{"formula": "Sc3In", "sg": "Pm-3m", "case": "Sn substituting for In, 1 in 8", "xc": "DFT (PBEsol)", "lattice constant a [Å]": 4.459, "mean distance from the doped site to its 12 nearest neighbours [Å]": 3.142, "change in volume per atom [%]": -0.198}
{"formula": "barium tantalum ruthenium oxide (Ba2TaRuO6)", "sg": "Cmmm, No. 65", "case": "substitutional Cl impurity at the O site (Cl_O) (next to 2 Ru), 1 in 18", "xc": "DFT (r2SCAN)", "lattice constant a [Å]": 8.172, "lattice constant b [Å]": 8.175, "lattice constant c [Å]": 4.156, "mean distance from the doped site to its 2 nearest neighbours [Å]": 2.299, "change in volume per atom [%]": 3.606}